CrSi2 (space group I4/mmm) / r²SCAN / theoretical density 5.16 g/cm3 / formation energy with respect to competing phases -123 meV atom⁻¹ / cohesive energy per atom 4.54 eV atom⁻¹ / density of states at the Fermi energy 0.05 per eV per atom; vs expt.: CrSi2 (hexagonal, P6222): density = 4980 kg/m³
tetragonal ErReO$_{5}$ (space group No. 82) / PBE0 / theoretical density 5.42 g/cm3 / formation energy with respect to competing phases 63 meV atom⁻¹